Calculated properties

am-InGaZnO4, O atom (bonded to 2 In, 1 Ga and 1 Zn; 3.66 Å from the defect) at interstitial H (charge -1; as H on metal; nearest metals Zn at 1.6 Å, In at 1.9 Å, Zn at 2.6 Å, Ga at 3.0 Å and In at 3.3 Å) by HSE06 on r²SCAN geometries (remark: such values missed their lab check; a learned potential made the glass; usually not the lowest form at this charge; the sign means little, as η is near 1) -> ¹⁷O C_Q 2.52 MHz